DFT results

compound  system  functional  effective number of nearest neighbors of Ti  mean bond length at Ti sites [Å]  effective number of nearest neighbors of Hf  mean bond length at Hf sites [Å]  effective number of nearest neighbors of O  mean bond length at O sites [Å]
Pca2₁ HfO$_2$ with 6.25% Ti on the cation sites  +3% biaxial strain relative to the polar phase's (111) plane, lowest-energy orientation for this phase, one Hf$_{30}$Ti$_2$O$_{64}$ SQS cell  r2SCAN+rVV10  5.5  1.979  6.4  2.130  3.2  2.120